First-principles data

rev-vdW-DF2//r2SCAN+rVV10 run on trimethylindium adsorbed on clean MgO(100), not dissociated, surface concentration 0.71E14 cm-2 (remark: not checked against measurements) finished: E_slab+ads − E_slab − E_ads,free = -0.97 eV
HSE06-D3//r2SCAN+rVV10 run on isobutene adsorbed on α-cristobalite SiO2(101) with 4.9 single silanols per nm², not dissociated, surface concentration 0.61E14 cm-2 (remark: the same calculation in r2SCAN+rVV10 missed its lab check) finished: E_slab+ads − E_slab − E_ads,free = -0.57 eV
r2SCAN+rVV10//rev-vdW-DF2 run on Ir(acac)(CO)2 adsorbed on Ir(111) precovered with 1.2 acac per nm², 1.61 nm² cell, acac: acetylacetonate (remark: the same calculation in rev-vdW-DF2 missed its lab check on clean surfaces) finished: chemisorption or physisorption energy (negative if bound) = -3.32 eV, weakening of adsorption relative to the clean surface (positive if weaker) = 0.24 eV
r2SCAN+rVV10 run on COS on the Si(100)-(2×1):H surface, one H on every dimer atom, not dissociated, surface concentration 0.85E14 cm-2 (remark: not checked against measurements; at best metastable, as a reacted form is lower in r2SCAN+rVV10) finished: E_slab+ads − E_slab − E_ads,free = -0.19 eV
HSE06-D3//r2SCAN+rVV10 run on Si₂H₆ at the OH-terminated 4H-SiC(0001) surface, one OH per topmost Si, not dissociated, surface concentration 1.02E14 cm-2 (remark: not checked against measurements; an idealized termination) finished: E_slab+ads − E_slab − E_ads,free = -0.35 eV
rev-vdW-DF2 run on HCl adsorbed on bare Nb(110), coverage 0.81 per nm², intact (remark: the same calculation in r2SCAN+rVV10 missed its lab check; at best metastable, as a reacted form is lower in r2SCAN+rVV10) finished: E_slab+ads − E_slab − E_ads,free = -0.29 eV
r2SCAN+rVV10 run on H adsorption on bare α-Al₂O₃(11̄02), θ = 0.82 nm⁻² (remark: not checked against measurements) finished: E_slab+ads − E_slab − E_ads,free = -0.79 eV, Ead referenced to 0.5 H₂ = 1.54 eV
r2SCAN+rVV10 run on clean C54-TiSi₂(001) with adsorbed CH₄, not dissociated, surface concentration 0.64E14 cm-2 (remark: not checked against measurements; the thin slab distorts; the surface is metastable, as it has a lower form) finished: E_slab+ads − E_slab − E_ads,free = -0.32 eV
r2SCAN+rVV10 run on Mo(NMe2)4 adsorbed on bare β-Mo2N(001), not dissociated, surface concentration 0.69E14 cm-2 (remark: this method missed its lab check; the surface is metastable, as it has a lower form) finished: E_slab+ads − E_slab − E_ads,free = -4.31 eV
RPBE-D3//r2SCAN+rVV10 run on SiMe4 adsorbed on amorphous HfO2 with 6.7 OH per nm², not dissociated, surface concentration 0.84E14 cm-2 (remark: not checked against measurements; one small patch, and a learned potential made the glass) finished: E_slab+ads − E_slab − E_ads,free = -0.75 eV
ωB97M-V//r2SCAN+rVV10 run on SiMe3(NMe2) adsorbed on β-Si3N4(0001) with 6.0 OH and 6.0 NH per nm², not dissociated, surface concentration 0.67E14 cm-2 (remark: not checked against measurements; the surface is metastable, as it has a lower form) finished: E_slab+ads − E_slab − E_ads,free = -0.90 eV
r2SCAN+rVV10//rev-vdW-DF2 run on AlH2(CH2CHCH2) adsorbed on Al/Ir-terminated IrAl(110) (remark: the same calculation in rev-vdW-DF2 missed its lab check; a bond is so stretched that an adsorbate may be little more than its pieces) finished: chemisorption or physisorption energy (negative if bound) = -4.26 eV, formation energy w.r.t. Al(s) + CH₄(g) + H₂(g) = 0.25 eV
rev-vdW-DF2//r2SCAN+rVV10 run on CF2 adsorbed on fluorinated anatase TiO2(101), with 5.2 terminal F and 5.2 bridging F per nm², coverage 0.86 per nm², intact (remark: not checked against measurements; at best metastable, as a reacted form is lower in r2SCAN+rVV10) finished: E_slab+ads − E_slab − E_ads,free = -0.14 eV
optB88-vdW//rev-vdW-DF2 run on adsorbed SiCl₂ on the Si-terminated (011) facet of IrSi (axes chosen so that b < a < c) (remark: the same calculation in rev-vdW-DF2 missed its lab check; some starts fell apart, so it may be short-lived) finished: chemisorption or physisorption energy (negative if bound) = -2.96 eV, ΔE_form with HCl, SiH₄ and H₂ gases as the energy reference = -3.22 eV
r2SCAN+rVV10//rev-vdW-DF2 run on MoOCl₄ adsorbed on Mo(110) already carrying 10.7 H adatoms per square nanometre, slab area 1.12 × 10⁻¹⁴ cm² per cell (remark: the same calculation in rev-vdW-DF2 missed its lab check on clean surfaces; an adsorbed state may be short-lived; it may split as it lands) finished: chemisorption or physisorption energy (negative if bound) = -4.96 eV, weakening of adsorption relative to the clean surface (positive if weaker) = 1.84 eV
rev-vdW-DF2 run on surface-bound TiI₃ on (210)-oriented TiSi (silicon termination, axial lengths b < c < a) (remark: this method missed its lab check) finished: chemisorption or physisorption energy (negative if bound) = -3.79 eV, formation energy w.r.t. Ti(s) + HI(g) + H₂(g) = -6.18 eV